Simulation summary

RuTi2O6 in P42/mnm, No. 136 was studied in HSE06, where its calculated Eg equals 2.04 eV.
Within r²SCAN, PbPdTi in P-4m2, No. 115 is found to have a modulus of elasticity in shear of 36 GPa and an E-modulus of 99 GPa.
Within Ziman's formula (on r2SCAN's electron-phonon coupling, with PBEsol's spin-orbit correction), GaZn4Pt5 in Cmmm, No. 65 (spin-orbit: if heavy) is found to have a r2SCAN phonon-limited temperature coefficient of resistivity α at room temperature with any correction for spin-orbit coupling of 0.348 % per K.
Within r2SCAN+rVV10, RaTe in Fm-3m is found to have a crystallographic density Dx of 6.26 g/cm3, an E_compound − E_competing phases of -300 meV/atom and an atomisation energy per atom of 4.08 eV atom⁻¹.
Within phonons alone in r2SCAN, at 300 K, ScBi in P63/mmc is found to have an electronic mean free path ℓ at room temperature calculated with r²SCAN of 25.8 nm.
ZnCo2O4 (zinc cobaltite) in P4122, No. 91 was studied in r²SCAN, where its Λ at κ_cum/κL = 0.5 (r2SCAN phonon BTE, 300 K) equals 218.1 nm, its fractional four-phonon contribution to the inverse lifetime of heat-carrying phonons at room temperature from Boltzmann transport theory at the r2SCAN level equals 4.9 % and its phonon thermal conductivity divided by linear expansion coefficient at room temperature from r2SCAN equals 2.40 MW/m.
Ga in P42/mnm was studied in r²SCAN, where its average interband ε2 from 800 to 2500 nm equals 64.6, its average 700–1350 nm optical absorption per particle volume for a small spherical nanoparticle in water equals 1.6 μm² per μm³ and its average 400–700 nm optical absorption per particle volume for a small spherical nanoparticle in water equals 6.9 μm² per μm³.
Within DD-RSH-CAM with spin-orbit coupling, AcAlN2 in P212121 is found to have a calculated Eg of 3.21 eV.
Within Boltzmann transport at a constant relaxation time (r2SCAN's bands fitted to HSE06's, with spin-orbit coupling), InGa12AlN14 in Pmm2 (temperature: 300, bands: hse06, doping: 19) is found to have a thermopower at n = 10¹⁹ cm⁻³ and T = 300 K within the constant scattering time approximation of -124 uV/K, a conductivity mass of electrons (n = 10¹⁹ cm⁻³, T = 300 K) of 0.24 m_0, a complexity factor at room temperature under 10¹⁹ cm⁻³ electron doping of 0.9, an n-type PF_max (300 K, τ = 10 fs) of 1.8 μW/(cm K²), a (S²σ)_max for electron doping along the highest-PF axis (CRTA, τ = 10 fs, T = 300 K) of 2.1 μW/(cm K²) and a best-to-worst-axis S²σ ratio at room temperature, at the electron concentration that maximises the best-axis S²σ of 2.0.
Within r²SCAN, Ba2Pt2Zn in I4/mmm is found to have a crystallographic density Dx of 8.35 g/cm3, an E_compound − E_competing phases of 157 meV/atom, an atomisation energy per atom of 4.02 eV atom⁻¹ and an electronic DOS g(EF) of 0.38 per eV per atom.
A (102)-oriented surface of ordered Mg0.25Hg0.25Zn0.5S in I-42m, No. 121 was studied in r²SCAN, where its surface energy σ equals 0.48 J m-2.
The (211) surface of LaPt4Ag in F-43m was studied in r²SCAN, where its surface energy σ equals 1.58 J m-2.
Re2WV5Th3Lu5B32 in Pm, No. 6 was studied in r²SCAN, where its maximum magnetic moment on an individual atom equals 0.92 μB, its saturation magnetization equals 0.00 T and its magnitude of the spin polarization at the Fermi level equals 25 %.
GaSiAsSe in R3m, No. 160 (carriers: holes) was studied in PBEsol, with HSE06's band energies, where its ρ_acoustic/ρ_total for holes, to the nearest 5% equals 20 % and its valence-band DOS mass m*_DOS based on HSE06 band energies equals 0.50 m_0.
Within r²SCAN, the (10-11) surface of Na2Li2Zn15 in R-3m (another cut) is found to have a vacuum work function of 3.87 eV.
Fe4ThSb12 in Im-3, No. 204 was studied in GGA-PBEsol, where its calculated Eg equals 0.54 eV.